DFT-r2SCAN run on ilmenite NaNbO3 finished: single-crystal elastic constant C44 = 31.07 GPa, polycrystalline Poisson's ratio ν (Hill average) = 0.286, vL (polycrystal) = 5.843 km/s, polycrystalline transverse sound velocity = 3.200 km/s, Debye temperature from elastic constants = 454.0 K
DFT-PBE run on Na2 Nb1 O6 Ta1 [R3, #146] finished: single-crystal elastic constant C44 = 43.38 GPa, maximum zone-centre vibrational frequency of the computational cell = 897.5 1/cm, polycrystalline Poisson's ratio ν (Hill average) = 0.288, vL (polycrystal) = 5.746 km/s, polycrystalline transverse sound velocity = 3.138 km/s, Debye temperature from elastic constants = 451.6 K
DFT-PBE run on Ga3 In1 O6 [R3, #146] finished: single-crystal elastic constant C44 = 62.13 GPa, polycrystalline Poisson's ratio ν (Hill average) = 0.318, vL (polycrystal) = 6.566 km/s, polycrystalline transverse sound velocity = 3.396 km/s, Debye temperature from elastic constants = 512.1 K
PBE+D3(BJ) run on BiSbTe2Se [R3m] finished: single-crystal elastic constant C44 = 34.84 GPa, maximum zone-centre vibrational frequency of the computational cell = 171.3 1/cm, mixing enthalpy with respect to R3m BiSbTe3 and R3m BiSbSe3 = 5.097 meV per atom, polycrystalline Poisson's ratio ν (Hill average) = 0.243
SevenNet-l3i5 (machine-learned potential) run on F2 H2 K2 Mg1 [I4/mmm, #139] finished: single-crystal elastic constant C44 = 16.77 GPa, polycrystalline Poisson's ratio ν (Hill average) = 0.163, vL (polycrystal) = 5.039 km/s, polycrystalline transverse sound velocity = 3.198 km/s, Debye temperature from elastic constants = 408.8 K
PET-OMAD-S (machine-learned potential) run on Hf1 N4 Zr3 [P-3m1, #164] finished: single-crystal elastic constant C44 = 140.1 GPa, polycrystalline Poisson's ratio ν (Hill average) = 0.236
DFT-PBE run on In3P2As [I-4m2] finished: single-crystal elastic constant C44 = 37.79 GPa, polycrystalline Poisson's ratio ν (Hill average) = 0.276, Vickers hardness predicted by an empirical model = 4.369 GPa, vL (polycrystal) = 4.393 km/s, polycrystalline transverse sound velocity = 2.443 km/s, Debye temperature from elastic constants = 268.4 K
SevenNet-0 (machine-learned potential) run on K2 O6 S2 Zn1 [R-3m, #166] finished: single-crystal elastic constant C44 = 14.73 GPa, maximum zone-centre vibrational frequency of the computational cell = 916.8 1/cm, polycrystalline Poisson's ratio ν (Hill average) = 0.300, vL (polycrystal) = 5.012 km/s, polycrystalline transverse sound velocity = 2.680 km/s, Debye temperature from elastic constants = 367.8 K
Stillinger-Weber (force field) run on Cd5 S4 Te1 [R3m, #160] finished: single-crystal elastic constant C44 = 32.24 GPa
PET-OMat-S (machine-learned potential) run on Nb1 Te4 [P4/mcc, #124] finished: single-crystal elastic constant C44 = 10.30 GPa, polycrystalline Poisson's ratio ν (Hill average) = 0.298, vL (polycrystal) = 2.552 km/s, polycrystalline transverse sound velocity = 1.368 km/s, Debye temperature from elastic constants = 146.4 K
PET-OMat-S (machine-learned potential) run on Cd1 Hg1 S1 Te1 [R3m, #160] finished: single-crystal elastic constant C44 = 7.28 GPa, polycrystalline Poisson's ratio ν (Hill average) = 0.375, vL (polycrystal) = 2.881 km/s, polycrystalline transverse sound velocity = 1.287 km/s, Debye temperature from elastic constants = 136.8 K
MACE-MPA-0 (machine-learned potential) run on Bi1 Li4 O12 Ta1 V2 [R3, #146] finished: single-crystal elastic constant C44 = 41.90 GPa, maximum zone-centre vibrational frequency of the computational cell = 829.1 1/cm, polycrystalline Poisson's ratio ν (Hill average) = 0.281, vL (polycrystal) = 5.356 km/s, polycrystalline transverse sound velocity = 2.955 km/s, Debye temperature from elastic constants = 446.4 K
PET-MAD-S 1.6 (machine-learned potential) run on N5 Ti4 Zr4 [P-4m2, #115] finished: single-crystal elastic constant C44 = 114.8 GPa, polycrystalline Poisson's ratio ν (Hill average) = 0.233
MACE-MPA-0 (machine-learned potential) run on Al1 Cd1 In1 O4 [R3m, #160] finished: single-crystal elastic constant C44 = 30.21 GPa, polycrystalline Poisson's ratio ν (Hill average) = 0.366, vL (polycrystal) = 5.796 km/s, polycrystalline transverse sound velocity = 2.661 km/s, Debye temperature from elastic constants = 382.8 K
PET-MAD-S 1.6+D3(BJ) (machine-learned potential) run on Ga1 Ge2 Te2 Tl1 [R3m, #160] finished: single-crystal elastic constant C44 = 11.30 GPa, polycrystalline Poisson's ratio ν (Hill average) = 0.259
PET-MAD-S 1.6 (machine-learned potential) run on As2 Ga6 In1 Sb5 [R3m, #160] finished: single-crystal elastic constant C44 = 25.90 GPa, polycrystalline Poisson's ratio ν (Hill average) = 0.257, Vickers hardness predicted by an empirical model = 4.463 GPa
MACE-MPA-0 (machine-learned potential) run on SrZn2AsSb [P3m1] finished: single-crystal elastic constant C44 = 12.56 GPa, polycrystalline Poisson's ratio ν (Hill average) = 0.329, vL (polycrystal) = 3.647 km/s, polycrystalline transverse sound velocity = 1.842 km/s, Debye temperature from elastic constants = 209.0 K
DFT-r2SCAN run on Ga1 O3 Y1 [R32, #155] finished: single-crystal elastic constant C44 = 63.13 GPa, polycrystalline Poisson's ratio ν (Hill average) = 0.332, vL (polycrystal) = 6.885 km/s, polycrystalline transverse sound velocity = 3.455 km/s, Debye temperature from elastic constants = 503.5 K
MACE-MPA-0 (machine-learned potential) run on Hf1 O6 Pb2 Ru1 [P4/mmm, #123] finished: single-crystal elastic constant C44 = 60.65 GPa, maximum zone-centre vibrational frequency of the computational cell = 757.7 1/cm
Stillinger-Weber (force field) run on Cd2 Hg1 Se3 [P3m1, #156] finished: single-crystal elastic constant C44 = 23.79 GPa, polycrystalline Poisson's ratio ν (Hill average) = 0.286, vL (polycrystal) = 3.659 km/s, polycrystalline transverse sound velocity = 2.005 km/s, Debye temperature from elastic constants = 219.6 K
MACE-MPA-0 (machine-learned potential) run on MgZn4S5 [I-4] finished: single-crystal elastic constant C44 = 40.88 GPa, polycrystalline Poisson's ratio ν (Hill average) = 0.322, vL (polycrystal) = 5.400 km/s, polycrystalline transverse sound velocity = 2.767 km/s, Debye temperature from elastic constants = 335.8 K
DFT-PBEsol run on Al1 Ga1 N1 P1 [P3m1, #156] finished: single-crystal elastic constant C44 = 50.50 GPa, polycrystalline Poisson's ratio ν (Hill average) = 0.288, Vickers hardness predicted by an empirical model = 8.517 GPa, vL (polycrystal) = 7.001 km/s, polycrystalline transverse sound velocity = 3.820 km/s, Debye temperature from elastic constants = 511.9 K
PET-MAD-S 1.6 (machine-learned potential) run on As2 In5 Sb3 [R3m, #160] finished: single-crystal elastic constant C44 = 19.01 GPa, polycrystalline Poisson's ratio ν (Hill average) = 0.304, Vickers hardness predicted by an empirical model = 3.244 GPa
PET-OMAD-S (machine-learned potential) run on Hf5ZrN6 [P-6m2] finished: single-crystal elastic constant C44 = 139.3 GPa, polycrystalline Poisson's ratio ν (Hill average) = 0.243
PET-OMAD-S (machine-learned potential) run on Al1 C1 Hf1 Nb1 [P-3m1, #164] finished: single-crystal elastic constant C44 = 109.2 GPa
PET-MAD-S 1.6 (machine-learned potential) run on La2Pd4CdPb [P-3m1] finished: single-crystal elastic constant C44 = 25.22 GPa
MACE-MPA-0 (machine-learned potential) run on LaSc2GaO6 [R3] finished: single-crystal elastic constant C44 = 58.91 GPa, maximum zone-centre vibrational frequency of the computational cell = 633.4 1/cm, polycrystalline Poisson's ratio ν (Hill average) = 0.312, vL (polycrystal) = 6.547 km/s, polycrystalline transverse sound velocity = 3.419 km/s, Debye temperature from elastic constants = 493.0 K
SevenNet-l3i5+D3(BJ) (machine-learned potential) run on MgCdSn2O6 [R3] finished: single-crystal elastic constant C44 = 47.67 GPa, polycrystalline Poisson's ratio ν (Hill average) = 0.317
PET-OMAD-S (machine-learned potential) run on C4 Mo1 Si3 [P3m1, #156] finished: single-crystal elastic constant C44 = 82.28 GPa
PET-OMat-S (machine-learned potential) run on Hf3NbC4 [R-3m] finished: single-crystal elastic constant C44 = 189.5 GPa, polycrystalline Poisson's ratio ν (Hill average) = 0.210, vL (polycrystal) = 6.432 km/s, polycrystalline transverse sound velocity = 3.895 km/s, Debye temperature from elastic constants = 556.5 K
MACE-MPA-0 (machine-learned potential) run on Hf1 O8 Si2 Sn1 [I-4, #82] finished: single-crystal elastic constant C44 = 57.82 GPa, maximum zone-centre vibrational frequency of the computational cell = 853.0 1/cm, polycrystalline Poisson's ratio ν (Hill average) = 0.329, vL (polycrystal) = 6.989 km/s, polycrystalline transverse sound velocity = 3.527 km/s, Debye temperature from elastic constants = 546.5 K
PET-OMat-S (machine-learned potential) run on In2S3 [R-3c] finished: single-crystal elastic constant C44 = 16.40 GPa, polycrystalline Poisson's ratio ν (Hill average) = 0.358, vL (polycrystal) = 4.583 km/s, polycrystalline transverse sound velocity = 2.154 km/s, Debye temperature from elastic constants = 254.1 K